{"compound": "CoAl/Hf₀.₅Zr₀.₅O₂/CoAl capacitor (polar Pca2_1 (001) film, (110) electrodes, short-circuited)", "system": "8 cation layers thick, ordered alloy, CsCl-type CoAl strained to match the film, abrupt interfaces, single domain, polarization relative to cubic fluorite", "method": "LDA on r2SCAN+rVV10 geometries", "remark": "the same calculation in r2SCAN+rVV10 missed its lab check; the electrode is strained by up to 6.9%; sensitive to spin; includes any change in the interface's bonding", "change in the interfacial barrier EC − EF on ferroelectric switching (P away from minus toward the electrode) [eV]": -1.09}
{"compound": "zinc-blende GeSi", "space_group": "F-43m", "system": "Ba on Si's site", "method": "DD-RSH-CAM", "remark": "not converged with the cell's size; a charge may not be stable; unreliable, as a larger cell changes the relaxation energy greatly", "Franck-Condon shift dFC for capture of a hole by a center of charge -1 [eV]": 0.17}
{"compound": "amorphous sp²-bonded BN", "system": "reaction B-N + HCl → B-Cl + H-N of one molecule with one B-N bond, lowest found in a search over such bonds", "method": "r2SCAN on r2SCAN+rVV10 geometries", "remark": "the same calculation in r2SCAN+rVV10 missed its lab check on reaction energies; the glass is a bond-switching model", "ΔrE relative to the infinitely separated molecule and glass, negative if exoergic [eV]": -2.20}
{"compound": "Si-I", "system": "selenium–boron defect pair (Se_Si–B_Si), charge 0, spin 1/2, about Cs symmetry, nucleus: Si with 4 Si at 2.36 Å, 8.07 Å from the atom with the most spin, mean of 2 alike", "method": "HSE06", "remark": "probably depends on the cell's size; the isotropic part lacks core polarization", "isotropic hyperfine interaction with the ²⁹Si nucleus [MHz]": -13.5, "anisotropic part b of the silicon-29 hyperfine interaction (where A∥ = a + 2b) [MHz]": -0.34}
{"compound": "Na₂Si₂O₅ (amorphous)", "system": "reaction Na-O + H2 → Na-H + H-O of one molecule with one Na-O bond, one representative bond (d = 2.23 Å), attacked Na with 5 O neighbours, leaving O with 1 Si and 3 Na neighbours at 97°, 97°, 134° to the bond, pre-reaction complex", "method": "r2SCAN+rVV10", "remark": "a learned potential made the glass", "net atomic charge on the attacked Na (Bader) [e]": 0.88, "AIM charge on the departing oxygen atom [e]": -1.62, "partial charge (Bader) on the attacking H of the molecule [e]": 0.03, "Bader effective charge of the H atom that undergoes transfer [e]": -0.05}
{"compound": "interstitial H in amorphous In-W oxide (In:W = 5:1)", "method": "r²SCAN", "remark": "a learned potential made the glass; the activation energy is too high, to judge by measurements on In-Ga-Zn oxides", "sample-to-sample standard deviation of the long-range migration barrier out of the deepest site, charge state +1 [eV]": 0.22}
{"compound": "amorphous multicomponent oxide with In, Ga and Zn cations in a mole ratio of 5:1:3", "system": "O atom (of a hydroxyl; neighbours In at 2.21 Å (which has 6 O), In at 2.24 Å (5 O), In at 2.37 Å (6 O); H at 0.992 Å; 0.99 Å from the defect) at interstitial H (charge +1; as a hydroxyl; nearest metals Ga at 2.5 Å, In at 2.6 Å, In at 2.6 Å, In at 2.9 Å and In at 3.1 Å)", "method": "HSE06 ΔSCF on r2SCAN geometries", "remark": "a learned potential made the glass; without the cell's charged background, about 0.2 eV higher per unit of positive charge", "O 1s chemical shift in binding energy, referenced to the average of all O sites in the defect-free film [eV]": 1.42}
{"compound": "amorphous ternary oxide containing gallium and zinc in a mole ratio of 5 to 1", "system": "O atom (bonded to 3 Ga; 2.69 Å from the defect) at an O vacancy (charge +2; the missing O was bonded to 2 Ga and 1 Zn; nearest metals Zn at 2.1 Å, Ga at 2.4 Å, Ga at 2.6 Å, Ga at 2.9 Å and Ga at 3.2 Å)", "method": "r²SCAN", "remark": "such values missed their lab check; a learned potential made the glass", "¹⁷O QCC (C_Q) [MHz]": 6.62, "asymmetry parameter of the nuclear quadrupole interaction": 0.19}
{"compound": "Au(C₃H₄N₂)(H₂O)+ + C₃H₄N₂ = Au(C₃H₄N₂)₂+ + H₂O (aqueous)", "system": "ligand, in any protonation state: imidazole", "method": "ωB97M-V/SMD//B3LYP-D4 with 12 explicit outer waters", "remark": "this method missed its lab check; the method's mean absolute error on like measurements is 2.5 log units", "lg K for complex formation at 25 °C": 10.0, "standard free energy of reaction (ΔG°_r, 25 °C) [kJ/mol]": -56.9}
{"compound": "EtSH adsorbed on bare Re(0001)", "system": "coverage 0.95 per nm², intact", "method": "rev-vdW-DF2", "remark": "the same calculation in r2SCAN+rVV10 missed its lab check; at best metastable, as a reacted form is lower in r2SCAN+rVV10", "E_ads (negative for stable adsorption) [eV]": -1.64}
{"compound": "short-circuited W(110)/ZrO₂(001)/W(110) capacitor with a polar Pca2_1 film", "system": "8 cation planes thick, bcc W strained to fit the film, abrupt single-domain model, polarization counted from cubic fluorite, with 1/2 O removed and 1/2 N added for each outermost cation at its top interface, at the top electrode", "method": "LDA on r2SCAN+rVV10 geometries", "remark": "the same calculation in r2SCAN+rVV10 missed its lab check; includes any change in the interface's bonding", "change in the interfacial barrier EC − EF on ferroelectric switching (P away from minus toward the electrode) [eV]": 0.10}
{"compound": "alpha-Sb₂Te₃", "system": "calcium on the antimony site", "method": "r2SCAN+rVV10", "Bader charge on Ca for defect charge state q = -1 [e]": 1.42}
{"compound": "the gas-phase oxygen transfer Cu(hfac) + N2O → CuO(hfac) + N2", "system": "hfac: hexafluoroacetylacetonate", "method": "ωB97M-V//ωB97X-D3(BJ)", "remark": "this method missed its lab check on transition metals' reaction enthalpies", "heat of reaction ΔH at 298 K [kJ/mol]": -36.2, "reaction free energy ΔG at 100 °C and 1 bar [kJ/mol]": -38.8, "reaction free energy ΔG at 200 °C and 1 bar [kJ/mol]": -39.2, "reaction free energy ΔG at 300 °C and 1 bar [kJ/mol]": -39.7, "reaction free energy ΔG at 400 °C and 1 bar [kJ/mol]": -40.2}
{"compound": "unsupported ultrathin film of rutile-phase SnO₂ (P42/mnm) consisting of 6 cation planes parallel to (100)", "system": "(2×1) cell, 3 HF(ads)/30 Å² on each side", "method": "one-shot HSE06 on r2SCAN+rVV10 orbitals and geometries", "remark": "not checked against measurements; some molecules are loosely bound and turn easily; sensitive to the arrangement of H; the k-mesh can miss a band edge", "ionisation energy (mean of both faces) [eV]": 9.75, "mean of the top- and bottom-surface EAs [eV]": 6.41, "calculated band gap Eg (counting any surface states) [eV]": 3.33}
{"compound": "OH⁻-induced Si–O bond scission in Si(CH₃)(OH)₂–OSiH₃ (low-k OSG cluster model) in aqueous solution", "system": "plus 6 explicit H2O, etchant conc. 1 M, proceeding associatively", "method": "ωB97M-V/SMD//B3LYP-D4", "remark": "this method missed its lab check", "gas-phase electronic energy term in the Gibbs free energy barrier ΔG‡ at 25 °C [kJ/mol]": 57.1, "continuum solvation contribution to the Gibbs energy of activation at 25 °C [kJ/mol]": -1.5, "zero-point vibrational energy (ZPVE) contribution to the Gibbs energy of activation at 25 °C [kJ/mol]": -0.4, "ΔH_therm contribution to ΔG‡(25 °C) [kJ/mol]": -4.0, "entropy correction (-TΔS) to the Gibbs activation energy at 25 °C [kJ/mol]": 9.9}
{"compound": "wurtzite BeO", "space_group": "P6₃mc", "system": "hydrogen in an interstitial position, μ_tot(q = +1) = 0 μB, μ_tot(q = 0) = 1 μB, q = +1 in a metastable atomic configuration", "method": "DD-r2SCAN", "remark": "one charge is never the lowest (negative U)", "(0/+) charge transition level above the VBM [eV]": 6.95, "donor ionization energy (0/+) [eV]": 4.76}